Simulation summary

NaBeF3 (P2_1)
functional: HSE06
theoretical direct gap Eg^dir: 9.65 eV

K3RhH4F10 (P-1)
functional: r2SCAN with spin-orbit coupling
r²SCAN spin-splitting energy ΔE at the VBM: 0.000 meV
Rashba parameter at the VBM (r2SCAN): 0.00 eV Å
CBM spin splitting (r2SCAN): 0.000 meV
αR (CBM, r2SCAN): 0.00 eV Å
valence-band-edge valley splitting calculated with r²SCAN: 0.000 meV